{"compound": "Rb₂TlAg₂Br₇", "space_group": "I4/mmm, tetragonal", "method": "r2SCAN+rVV10", "position of the reflectivity dip [nm]": 510, "R at the reflectance dip [%]": 3}
{"compound": "SrLa₄Y₃Se₈", "space_group": "R3̄m, rhombohedral", "method": "r2SCAN+rVV10", "position of the reflectivity dip [nm]": 420, "R at the reflectance dip [%]": 6}
{"compound": "Zr₄Pd₇Ga₆", "space_group": "Im3̄m, cubic", "method": "DFT (r2SCAN)", "position of the reflectivity dip [nm]": 560, "R at the reflectance dip [%]": 44}
{"compound": "V6MoAl", "space_group": "Pm-3", "method": "DFT (r2SCAN)", "position of the reflectivity dip [nm]": 410, "R at the reflectance dip [%]": 55}
{"compound": "RhPtZnGa", "space_group": "F4̄3m, cubic", "method": "DFT (r2SCAN)", "position of the reflectivity dip [nm]": 430, "R at the reflectance dip [%]": 33}
{"compound": "La₅Ge₂P₂", "space_group": "Cmce, orthorhombic", "method": "r2SCAN+rVV10", "position of the reflectivity dip [nm]": 570, "R at the reflectance dip [%]": 38}
{"compound": "LaY2InC", "space_group": "P4/mmm", "method": "DFT (r2SCAN)", "position of the reflectivity dip [nm]": 400, "R at the reflectance dip [%]": 41}
{"compound": "La₆SbAs₅", "space_group": "C2/m, monoclinic", "method": "r2SCAN+rVV10", "position of the reflectivity dip [nm]": 520, "R at the reflectance dip [%]": 31}
{"compound": "Pd2AuGa2", "space_group": "P4/mbm", "method": "DFT (r2SCAN)", "position of the reflectivity dip [nm]": 670, "R at the reflectance dip [%]": 49}
{"compound": "Ni₂Sc₃B₂N₃", "space_group": "I4/mmm, tetragonal", "method": "DFT (r2SCAN)", "position of the reflectivity dip [nm]": 650, "R at the reflectance dip [%]": 24}
{"compound": "FeB-type NdPt", "method": "DFT (r2SCAN)", "position of the reflectivity dip [nm]": 660, "R at the reflectance dip [%]": 41}
{"compound": "Y₃Rh₃In₂Sn", "space_group": "Amm2, orthorhombic", "method": "DFT (r2SCAN)", "position of the reflectivity dip [nm]": 620, "R at the reflectance dip [%]": 43}
{"compound": "Ti₃MoAl", "space_group": "Cmcm, orthorhombic", "method": "DFT (r2SCAN)", "position of the reflectivity dip [nm]": 450, "R at the reflectance dip [%]": 52}
{"compound": "Sc₄Ni₂CuAg", "space_group": "R3̄m, rhombohedral", "method": "DFT (r2SCAN)", "position of the reflectivity dip [nm]": 400, "R at the reflectance dip [%]": 35}
{"compound": "TiTaCrCo", "space_group": "F-43m", "method": "DFT (r2SCAN)", "position of the reflectivity dip [nm]": 580, "R at the reflectance dip [%]": 56}
{"compound": "BaGa₃Al₄", "space_group": "P4/mmm, tetragonal", "method": "DFT (r2SCAN)", "position of the reflectivity dip [nm]": 530, "R at the reflectance dip [%]": 59}